DFT results

## Al1 Br6 Cd1 Rb1 [P312, #149]
PET-OMAD-S (machine-learned potential) results
polycrystalline shear modulus in the Voigt-Reuss-Hill approximation: 7.04 GPa
E_Hill: 18.38 GPa
second-order elastic constant C11: 33.03 GPa
second-order elastic constant C12: 16.92 GPa
second-order elastic constant C13: 6.82 GPa
second-order elastic constant C33: 21.28 GPa

## Al1 Pd3 [P6_3/mmc, #194]
r²SCAN results
density of states within about 0.2 eV of the Fermi energy: 0.723 states/eV per atom

## β-molybdenum digermanide [I4/mmm, #139], sheared by +4.5% between the [001] and [100] axes
PET-MAD-S 1.6 (machine-learned potential) results
lowest ω_opt(Γ) (< 0 if imaginary): 170.9 1/cm

## BT2 [Pmmn, #59]
WC results
E_form: -3.36 eV per atom